We ran r²SCAN on Sr16UTa6TcO24N8 (space group P1) and found that its mass per unit volume is 6.62 g/cm^3, its formation energy with respect to competing phases is 75 meV/atom and its E_coh is 6.15 eV/atom.
When PdBi3 (space group Ccce) is calculated with r²SCAN, the mass per unit volume is 11.03 g/cm^3, the formation energy with respect to competing phases is 47 meV/atom, the E_coh is 2.85 eV/atom and the DOS at E_F is 0.45 per eV per atom.
We ran r²SCAN on magnesium tantalate (space group Pbcn) and found that its mass per unit volume is 7.92 g/cm^3, its formation energy with respect to competing phases is 7 meV/atom and its E_coh is 6.99 eV/atom.
We ran r²SCAN on La5RhS4 (space group I4/m) and found that its mass per unit volume is 5.92 g/cm^3, its formation energy with respect to competing phases is 43 meV/atom, its E_coh is 5.76 eV/atom and its DOS at E_F is 0.91 per eV per atom.
When TaPt27Au17B6 (space group P3m1) is calculated with LDA, the mass per unit volume is 19.77 g/cm^3, the formation energy with respect to competing phases is 69 meV/atom and the DOS at E_F is 0.44 per eV per atom.
When rutile germania is calculated with r²SCAN, the mass per unit volume is 6.22 g/cm^3 and the E_coh is 5.00 eV/atom. Measurements on GeO2 (P42/mnm) find a density of 6.239 g/cm³ (tetragonal, 298 K) and a cohesive energy of 340.9 kcal/mol, or 4.928 eV per atom (rutile).
We ran r2SCAN+U on Ni13FeO14 (space group P-1) and found that its mass per unit volume is 6.71 g/cm^3 and its formation energy with respect to competing phases is 13 meV/atom.
We ran r²SCAN on Cu3MgGaSnO6 (space group C2) and found that its mass per unit volume is 5.87 g/cm^3, its formation energy with respect to competing phases is 13 meV/atom and its E_coh is 4.62 eV/atom.
When Ba2NdSbO6 (space group R-3) is calculated with r²SCAN, the mass per unit volume is 6.68 g/cm^3 and the formation energy with respect to competing phases is -89 meV/atom.
When ZrRuB (space group Pmma) is calculated with r²SCAN, the mass per unit volume is 8.48 g/cm^3, the formation energy with respect to competing phases is 46 meV/atom, the E_coh is 6.82 eV/atom and the DOS at E_F is 0.25 per eV per atom.
When Ag4ScSn3Te8 (space group R-3m) is calculated with r²SCAN, the mass per unit volume is 6.96 g/cm^3, the formation energy with respect to competing phases is 28 meV/atom, the E_coh is 3.07 eV/atom and the DOS at E_F is 0.22 per eV per atom.
When Cd3Zn4Al4Se12 (space group P1) is calculated with r²SCAN, the mass per unit volume is 4.71 g/cm^3, the formation energy with respect to competing phases is 40 meV/atom and the E_coh is 3.19 eV/atom.